First-principles data

Crystal	Symmetry	System	Method	Result
F4FeITl2	P4/mmm	-	r²SCAN	theoretical band gap 0.46 eV
Na2O3Pd	C2/m	temperature: 300	Boltzmann equation in PET-MAD (on a structure that the potential relaxed and DFT didn't)	free path beyond which half of the heat is carried at 300 K by the Boltzmann equation in a learned potential 29.4 nm
alpha-Na3O4P	-	-	r2SCAN, for one domain at 0 K	size of the longitudinal piezoelectric coefficient d along c 0.0 pC/N
Li4O7P2	P-1	-	Boltzmann equation in r2SCAN	share of the lattice thermal conductivity that is tunnelling between modes at 300 K by the Boltzmann equation in r2SCAN 9 %; mean lattice thermal conductivity in r2SCAN at 300 K 5.74 W/(m K); ratio of the best direction's lattice thermal conductivity to the worst's at 300 K by the Boltzmann equation in r2SCAN 1.26; lattice thermal conductivity in its worst direction at 300 K by the Boltzmann equation in r2SCAN 4.97 W/(m K); mean width of the phonons, as a share of their frequency, in r2SCAN at 300 K 2.8 %